Computed values

## Zn5AlY4 (Amm2)
DFT-HSE06 results
remark: doubtful: it includes the strain energy of another functional's geometry
Y2Al3–Y2Zn3 mixing energy (Cmcm endmembers as reference): -5.620 meV per atom

## Zn3Al3Y4 (Amm2)
DFT-HSE06 results
remark: doubtful: it includes the strain energy of another functional's geometry
Y2Al3–Y2Zn3 mixing energy (Cmcm endmembers as reference): -18.87 meV per atom